Calculated properties

SbGaS2Te (space group Cc) was studied in DFT-PBEsol, where its lattice parameter a equals 10.12 Å, its unit-cell edge length b equals 9.243 Å and its lattice parameter c equals 7.187 Å.

Within DFT-PBEsol, the Ge_Cu defect in delafossite CuAlO2 (space group R-3m) (1/7 substitution) is found to have a substitutional energy of 0.79 eV.

Within MACE-MPA-0 (machine-learned potential), the La_Y defect in Mg3Y3CuSi2 (space group P-62m) (1/9 substitution) is found to have a substitutional energy of 0.21 eV.

Within DFT-HSE06, the (001) surface of AuZn (space group P213) (d_slab = 10.0 Å) is found to have a work function Φ of 4.60 eV.

La2AuCu2 (space group P4/mbm) was studied in WC, where its density of electronic states g(E) within roughly 0.4 eV on either side of the Fermi level equals 0.768 states/eV per atom.

Within r²SCAN-L, the neutral V_N defect (site 2 of 4) in TaNb2N3 (space group Imm2) (24-atom supercell, referenced to the pure elements) (remark: doubtful: it includes the strain energy of another functional's geometry) is found to have an E_f of 4.87 eV.

N substituting for O in Cs4RhO4 (space group I4/m) (1 in 16) was studied in DFT (LDA) (remark: not the ground state), where its total spin moment m_s of the cell equals 9 Bohr magnetons and its largest local spin magnetic moment μ_spin equals 1.505 Bohr magnetons.

YPTe (space group P21/m) was studied in DFT-PBEsol, where its lattice parameter a equals 4.030 Å, its unit-cell edge length b equals 3.888 Å, its lattice parameter c equals 8.839 Å, its ρ_calc equals 5.942 g/cm³, its mean nearest-neighbour distance equals 2.741 Å and its mean interatomic distance between tellurium and its 5 nearest neighbouring atoms equals 3.094 Å.

Within DFT-HSE06, the Mg_Sr defect (4-fold site) in SrHfO3 (space group Cmcm) (1/8 substitution) is found to have a lattice parameter a of 8.074 Å, a unit-cell edge length b of 8.139 Å, a lattice parameter c of 8.141 Å, an avg. dopant–NN distance (4 neighbors) of 2.164 Å and a volume change per atom of -2.247 %.

The In_Fe defect (15-fold site) in η-Fe5Si3 (1/20 substitution) was studied in SCAN+rVV10 (remark: doubtful), where its total spin moment m_s of the cell equals 33.17 Bohr magnetons.

Ge substituting for Si in Li2SiO3 (space group Cmc21) (1 in 6) was studied in LAK (remark: doubtful: it includes the strain energy of another functional's geometry), where its substitutional energy equals 3.52 eV.

The neutral Te_S defect (site 5 of 5) in ordered NbWS2.5Te1.5 (space group P3m1) (supercell of 36 atoms) was studied in MS-PBEl, where its density of electronic states g(E) within roughly 0.4 eV on either side of the Fermi level equals 0.458 states/eV per atom.

Within DFT-r2SCAN, the B_P defect (site 1 of 2) in La5P4S (space group C2/m) (1/12 substitution) is found to have a density of electronic states g(E) within roughly 0.4 eV on either side of the Fermi level of 0.308 states/eV per atom.

In3Al2GaSb6 (space group P31m) was studied in DFT-r2SCAN, where its bulk elastic modulus equals 49 GPa.

Within B3PW91, KRbMnF5 (space group Pmmm) is found to have a total magnetic moment per atom of 0.50 μB/atom.

Within PET-MAD-S 1.6 (machine-learned potential), the Sb_Te defect (site 1 of 2) in SrSn2Te3 (space group C2/m) (1/15 substitution) is found to have a substitutional energy of 1.14 eV.

NaLa2TlS4 (space group P2/m) was studied in DFT-PBEsol, where its ρ_calc equals 4.908 g/cm³, its mean nearest-neighbour distance equals 2.924 Å, its lattice parameter a equals 7.308 Å, its unit-cell edge length b equals 4.215 Å, its lattice parameter c equals 7.379 Å and its β (conventional cell) equals 109.4 °.

The O_N defect (next to 3 Ta and 3 V) in Ta2NbVN4 (space group P-6m2) (1/16 substitution) was studied in SCAN+rVV10 (remark: doubtful: it includes the strain energy of another functional's geometry), where its substitutional energy equals -1.14 eV.

Within SOGGA11, RbCr5S8 (space group C2/m) is found to have a largest local spin magnetic moment μ_spin of 2.815 Bohr magnetons.

The In_Au defect (site 2 of 5) in Au12Ag3Al (space group P4/mmm) (1/24 substitution) was studied in DFT-r2SCAN, where its lattice parameter a equals 4.211 Å, its lattice parameter c equals 15.71 Å, its avg. dopant–NN distance (12 neighbors) equals 2.873 Å and its volume change per atom equals 0.850 %.

Within DFT-r2SCAN, the (100) surface of SrV3O8 (space group C2/m) (d_slab = 4.3 Å) is found to have a valence band maximum below the vacuum level of 6.02 eV.

The (11-20) surface of ordered Mg0.4Cd0.6S (space group R-3m) (d_slab = 7.5 Å) was studied in DFT-HSE06, where its electron affinity (EA) equals 4.09 eV.

Within vdW-DF, the (110) surface of Co4ZnAl5 (space group P4/mmm) (d_slab = 8.0 Å) is found to have a work function Φ of 4.54 eV.

Within MACE-MPA-0 (machine-learned potential), Ti3IrRh2 (space group P4/mmm) is found to have a formation enthalpy of -0.79 eV/atom.

The (10-11) surface of Sc4Pt2Ag (space group R-3m) (d_slab = 3.9 Å) was studied in BEEF-vdW, where its computed band gap equals 0.00 eV.

Within r²SCAN+rVV10, the neutral V_Pt defect in Nb2PtSi2 (space group C2/m) (30-atom supercell, referenced to the pure elements) is found to have an E_f of 1.77 eV.

Within DFT-PBEsol, the (100) surface of YAu2Ga2 (space group P4/nmm) (d_slab = 10.6 Å) is found to have a work function Φ of 4.41 eV.

The (10-10) surface of Mg3Y3IrPt2 (space group P-62m) (6.3 Å film) was studied in HISS (remark: doubtful: it includes the strain energy of another functional's geometry), where its E_surf equals 1.24 J/m2.

A slab model of the (010) surface of Mg2ZnSi (~8 Å thick, indexed on the ordered crystal's axes) was studied in BEEF-vdW, where its density of electronic states g(E) within roughly 0.2 eV on either side of the Fermi level equals 0.463 states/eV per atom.

Within MACE-MPA-0 (machine-learned potential), ordered MgSi0.5Ge0.5O3 (space group Cm) (remark: doubtful: it relaxed to a cell whose proportions differ from the given one's by over 8%) is found to have a bulk elastic modulus of 69 GPa.

The neutral V_As defect (site 3 of 3) in La2RuPt3As4 (space group P-4m2) (supercell of 30 atoms) was studied in DFT-r2SCAN, where its average nearest-neighbor outward relaxation at the defect site equals 0.095 Å and its largest atomic shift in the host crystal equals 0.150 Å.

Within DFT-PBEsol, the Cl_N defect in antiperovskite Ti3InN (Cl doping level: 11.1%) (remark: doubtful: the moment doesn't fit the electron count, so bands are partly filled on this k-mesh) is found to have a total spin moment m_s of the cell of 3.463 Bohr magnetons and a largest local spin magnetic moment μ_spin of 0.152 Bohr magnetons.